{"formula": "AlN with 8.33% cation-site La doping in the layered-hexagonal (h-BN-type) phase, layers held planar", "case": "Al44La4N48 SQS supercell, one configuration, coherent with wurtzite (0001) at -2% biaxial strain", "xc": "DFT (PBEsol)", "remark": "not checked against measurements", "total energy difference with respect to the wurtzite-phase film [meV per formula unit]": 522.7}
{"formula": "monoclinic (P21/c) ZrO2 with Lu on 6.25% of the cation sites and Nb on 6.25% of the cation sites", "case": "stress-free, one quasi-random Zr28Lu2Nb2O64 cell", "xc": "DFT (PBEsol)", "remark": "not checked against measurements", "calculated band gap (counting any defect levels) [eV]": 3.06}
{"formula": "Mo", "sg": "Im-3m", "case": "in biaxial tension in (111), equal strains in the plane, free along its normal", "xc": "DFT (r2SCAN)", "small-strain biaxial modulus [GPa]": 403}
{"formula": "a-InGaZnO4", "case": "Zn atom (neighbours O at 1.90, 2.02, 2.03, 2.15 and 2.35 Å; nearest metal Zn at 2.72 Å; 3.85 Å from the defect) at interstitial H (charge 0; as H on metal; nearest metals Zn at 1.7 Å, Ga at 2.2 Å, Zn at 2.8 Å, Ga at 2.8 Å and Ga at 3.0 Å)", "xc": "LAK on r2SCAN geometries", "remark": "a learned potential made the glass; the isotropic part lacks core polarization; this form is never the stable one in HSE06", "isotropic ⁶⁷Zn hyperfine coupling constant [MHz]": -6.9, "principal value of A(⁶⁷Zn) with the smallest magnitude [MHz]": -6.1, "principal value of A(⁶⁷Zn) with the second-largest magnitude [MHz]": -6.7, "principal value of A(⁶⁷Zn) with the largest magnitude [MHz]": -8.0}